Simulation summary

Q: What does HSE06 give for interstitial C near the interface of SiO<sub>2</sub> on the polar faces of 4H-SiC (4.2 Å deep in the 4H-SiC from interface 1, Si face (0001) in contact with SiO<sub>2</sub>, bonds to 1 C + 2 Si in charge state +2, to 1 C + 3 Si in charge state -2) (remark: one site in one model; a lower state of another sort isn't counted; this method missed its lab check)?
A: The thermodynamic transition level ε(+1/0) relative to the valence band maximum of amorphous SiO<sub>2</sub> is 3.63 eV and the depth of the (+1/0) defect level below the conduction band edge of amorphous SiO<sub>2</sub> is 3.84 eV.